{"formula": "gas-phase reaction MoOF₄ + SiH₃N(CH₃)₂ → MoO(N(CH₃)₂)F₃ + SiH₃F", "xc": "ωB97X-D3(BJ) (ωB97X-V for some structures)", "molar activation entropy from infinitely separated reactants along the singlet reaction path at 1 bar and 298 K [J/(mol K)]": -198.6, "ZPE contribution to ΔH‡ relative to the separated reactants on the singlet surface [kJ mol⁻¹]": 8.4}
{"formula": "α-germanium monotelluride", "sg": "R3m, #160", "case": "B at the Te position", "xc": "HSE06", "remark": "this method missed its lab check", "upper limit of the stable charge-state range [e]": 0.00, "lowest stable net charge [e]": -3}
{"formula": "pristine (110) facet of Mo", "case": "ordered monolayer of the carboxylic acid C13H10O2 (R-COOH → RCOO* + ½ H2, R = biphenyl-4-yl), surface density 4.77 molecules per nm², 2 in each cell", "xc": "BEEF-vdW on rev-vdW-DF2 geometries", "remark": "not checked against measurements", "ΔE_rxn per molecule (vs uncoated surface + gas, negative if favourable) [eV]": -2.28, "work function Φ of the uncoated substrate [eV]": 4.79}
{"formula": "polar orthorhombic (Pca21) HfO₂ with Al on 6.25% of the cation sites and compensating vacancies on 1.56% of the O sites, with the dopants filling adjacent cation planes in turn, normal to the polar phase's b axis", "case": "zero stress, Hf₃₀Al₂O₆₃ supercell, lowest-energy unconstrained polarization switching path found for 32 formula units", "xc": "r²SCAN", "remark": "not checked against measurements", "energy barrier for polarization reversal [meV per formula unit]": 21.9}
{"formula": "YIrGe", "sg": "Pnma, #62", "case": "after r2SCAN structural relaxation, unit cell with b < a < c", "xc": "PBEsol + Boltzmann transport with a constant relaxation time", "remark": "the same calculation in r2SCAN missed its lab check on Hall coefficients for a constant mean free path; the mean Hall coefficient's sign depends on the scattering that is assumed", "weak-field ordinary Hall coefficient at 295 K with the magnetic field along the a axis [×10⁻¹⁰ m³/C]": 4.00, "ordinary Hall coefficient R0 at 295 K in a weak field parallel to b (negative for electron-like carriers) [×10⁻¹⁰ m³/C]": 1.37, "normal Hall coefficient at 295 K in a weak magnetic field parallel to c (negative for n-type conduction) [×10⁻¹⁰ m³/C]": -3.17, "orientation-averaged normal Hall coefficient at 295 K (low field, negative for n-type conduction) [×10⁻¹⁰ m³/C]": 0.733}
{"formula": "pair of neutral S and Au atoms in vacuum", "case": "lowest state identified, spin-unrestricted SCF", "xc": "scalar-relativistic r2SCAN", "expectation value of the total spin-squared operator S² at r = 1.3 Å": 0.76, "expectation value of the total spin-squared operator S² at r = 1.4 Å": 0.76, "expectation value of the total spin-squared operator S² at r = 1.5 Å": 0.76, "expectation value of the total spin-squared operator S² at r = 1.6 Å": 0.76, "expectation value of the total spin-squared operator S² at r = 1.8 Å": 0.76, "expectation value of the total spin-squared operator S² at r = 2 Å": 0.76}
{"formula": "HfZrO4", "sg": "Pc", "case": "F on O's site next to interstitial H, an ordered alloy, in its lowest form at each charge", "xc": "r²SCAN", "remark": "the pair may not be bound; not checked against measurements", "charge-state transition level (2+/0) referenced to the VBM [eV]": 2.99, "pressure coefficient of the (+2/0) charge transition level with respect to the valence band edge [meV/GPa]": -1, "∂(E_CBM − ε(+2/0))/∂P [meV/GPa]": 14}
{"formula": "diamond cubic silicon", "case": "Ga–vacancy pair (Ga_Si–Va_Si), charge -1, spin 1, about C3v symmetry, nucleus: Si with 4 Si at 2.36 to 2.37 Å, 3.98 Å from the atom with the most spin, mean of 3 alike", "xc": "DD-PBE0 on HSE06 geometries", "remark": "the isotropic part lacks core polarization", "²⁹Si Fermi contact term [MHz]": -9.99, "²⁹Si dipolar hyperfine coupling T (A∥ = a_iso + 2T) [MHz]": -1.63}
{"formula": "HfO₂ (polar orthorhombic Pca2₁) doped with Ca on 3.12% of the cation sublattice and charge-balanced by vacancies on 1.56% of O sites", "case": "0% biaxially strained (001) film, disorder represented by a single Hf₃₁CaO₆₃ SQS, concerted polarization flip via Pbcm as the oxygens pass between cations from one side of their plane to the other", "xc": "HSE06 on r2SCAN+rVV10 geometries", "remark": "not checked against measurements", "energy barrier for polarization reversal [meV per formula unit]": 196.7}
{"formula": "vapor-phase reaction of Co(acac)2 with AlH₃ to form CoH(acac) and AlH₂(acac)", "case": "acac: acetylacetonate", "xc": "PBE0-D3(BJ)//ωB97X-D3(BJ)", "remark": "not checked against measurements", "enthalpy change of the reaction at 298 K [kJ mol⁻¹]": -68.9}
{"formula": "amorphous SiO2 with 4.1 OH per nm²", "case": "reaction Mo(CO)6 → Mo(CO)5* + CO at a full inhibitor layer of (dimethylamino)trimethylsilane (bound by SiMe3(NMe2) + H* → SiC3H9* + C2H7N; 2.8 per nm²), less one molecule per cell,, 1.45 nm² cell, gas at 10 Pa", "xc": "transition-state theory on ωB97M-V//r2SCAN+rVV10", "remark": "not checked against measurements; one patch of a glass that a learned potential made; the slab has a lower form; with estimated vibrations", "Arrhenius Ea of the reaction from the adsorbed state at 250 °C [eV]": 1.28, "log10 of the first-order rate constant for reaction of the adsorbed species, in s⁻¹, at 250 °C": 0.4, "log10 of the reverse rate constant in s⁻¹ at 250 °C": 9.0, "Ea,des of the gaseous product at 250 °C (Arrhenius) [eV]": 0.10, "log10(k_des/s⁻¹) of the gaseous product at 250 °C": 12.5, "decadic logarithm of the reaction probability per incident molecule at 250 °C": -10.8}
{"formula": "gas-phase DI channel e⁻ + BFBr → 2e⁻ + BBr⁺ + F", "xc": "PBE0-D3(BJ)//ωB97X-D3(BJ)", "remark": "not checked against measurements", "0 K thermochemical limit for the reaction [eV]": 15.12}